First-principles data

With PBEsol, we obtain for AuIn4 (I41/a) a lattice constant a of 6.165 Å, a lattice constant c of 12.57 Å, a density of 9.126 g/cm³ and a mean distance to the nearest neighbour of 2.847 Å.
With r²SCAN, we obtain for In2Al2NAs3 (Pmm2) (uniaxial [001] strain of +1%) a lattice constant a of 3.988 Å, a lattice constant b of 7.884 Å, a lattice constant c of 5.527 Å, a density of 4.992 g/cm³, a mean distance to the nearest neighbour of 2.258 Å and a shortest distance from Al to its first shell of neighbours of 1.906 Å.